barium disilicide [P6/mmm], substitutional potassium impurity at the barium site, 1 out of 12 by r2SCAN -> length of lattice vector a 4.110 angstrom, length of lattice vector c 5.142 angstrom, ⟨d⟩ from the doped site to its 12 NNs 3.518 angstrom, change in cell volume per atom -0.439 %
Ba<sub>2</sub>CaSr<sub>6</sub> [C2/m], (100) surface plane, thickness t = 18.7 Å by HSE06 -> work function 2.46 eV
Nb8Au [I4/mmm], (110) surface, 13.7 Å film by r2SCAN -> specific surface energy 2.65 J/m^2
CaCu3Si3GeO12 [R-3] by GAM -> hole effective mass (harmonic mean over directions) 3.600 mₑ, largest single-site spin moment (m<sub>max</sub>) 0.548 μB, energy of mixing ΔE<sub>mix</sub> (reference states: CaCu<sub>3</sub>Ge<sub>4</sub>O<sub>12</sub> and CaCu<sub>3</sub>Si<sub>4</sub>O<sub>12</sub>, both in space group Im-3) 6.095 meV atom⁻¹